Calculated properties

surface of amorphous HfO2, initially bare, where 2.5 O per nm² are each replaced by 2 Cl, recoil ejection of HfCl4 from the surface, HfCl4 kicked as a unit along the outward surface normal, shared ligands included, bound by 2 Hf-O and 4 Cl-Hf bonds, Hf 2.38 Å below the topmost atom, 1.19 nm² supercell, T = 0 K; r2SCAN (remark: a learned potential made the glass); mean length of its Hf-O bonds to the surface (before the kick): 1.96 Å; mean length of its Cl-Hf bonds to the surface (before the kick): 2.64 Å; mean Hf-Cl bond length within the group (before the kick): 2.59 Å; total Bader charge of the group (before the kick): -0.17 e; Bader charge of the kicked Hf (before the kick): 2.48 e; mean Bader charge of the Hf bonded to it (before the kick): 2.56 e